Calculated properties

| compound | case | functional | shortest As–Sb bond length, q = +1 [Å] |
|---|---|---|---|
| zinc-blende indium antimonide | Asᵢ center | HSE06 | 2.73 |